Within r2SCAN on HSE06 geometries, the Si_Zr-Si_Zr associate in monoclinic ZrO₂ [P2₁/c] (charge -1, spin 1/2, about C1 symmetry, nucleus: Zr with 7 O at 2.03 to 2.31 Å, 5.79 Å from the atom with the most spin) (remark: not checked against measurements; this charge is never the stable one) is found to have a ⁹¹Zr quadrupole coupling constant C_Q of -26.2 MHz.
The Y_Zr-Va_O associate in ordered Hf₀.₅Zr₀.₅O₂ [Pc] (polar orthorhombic phase, Hf and Zr in alternate (001) planes, charge 0, spin 1/2, on the O site with 1 Hf and 2 Zr at a mean 2.11 Å, about C1 symmetry, nucleus: Zr with 6 O at 2.01 to 2.25 Å, 3.59 Å from the atom with the most spin) was studied in DD-PBE0 on HSE06 geometries, where its ⁹¹Zr quadrupole coupling constant C_Q equals -36.2 MHz and its Voronoi atomic spin population ρ equals 0.181 electrons.